Calculated properties

LaRbSe<sub>2</sub> [No. 164] by mBJ -> hole mass (harmonic mean over directions) 0.956 m_e
AuLi<sub>3</sub>Se<sub>2</sub> [No. 167] by HSE06 -> calculated band gap 3.15 eV
Ba<sub>3</sub>SrS<sub>4</sub> [No. 65] by PBEsol -> lowest optical phonon at the zone centre (negative if imaginary) 65.77 cm⁻¹, mean electronic relative permittivity 5.012, long-wavelength refractive index (mean over directions) 2.239
InSnCu4 [F-43m], on the lattice of InNbCu4 by HISS -> lowest optical phonon at the zone centre (negative if imaginary) 65.52 cm⁻¹
Mo<sub>2</sub>Si<sub>3</sub>C<sub>5</sub> [No. 160] by optB88-vdW -> density of states within about 0.2 eV of the Fermi level 0.338 states/eV per atom
Cu5Pd [R32] by EAM (force field) -> lowest optical phonon at the zone centre (negative if imaginary) 73.54 cm⁻¹
PdCaF<sub>6</sub> [No. 225] by HSE06 -> calculated smallest direct gap 4.418 eV
Ba2SrCa [Imm2] by PBEsol -> lattice constant a 6.621 Å, lattice constant b 6.621 Å, lattice constant c 9.365 Å, density 3.255 g/cm³, mean distance to the nearest neighbour 4.054 Å, mean distance from Sr to its 8 nearest neighbours 4.055 Å
NbHf<sub>3</sub>CN<sub>3</sub> [No. 123] by PBEsol -> energy of formation -1.56 eV/atom
Mg2SnGeO6 [R3] by PBEsol -> static permittivity 10.8
ScAlO<sub>3</sub> (scandium orthoaluminate) [No. 148] by r2SCAN+D3(BJ)-ATM -> mean electron mass 2.66 m_e
SrO<sub>2</sub> (strontium dioxide) [No. 63], biaxially strained by +2% in the (001) plane, cell otherwise fixed by r2SCAN -> mean distance to the nearest neighbour 1.856 Å, shortest distance from Sr to its first shell of neighbours 2.563 Å, longest distance from Sr to its first shell of neighbours 2.580 Å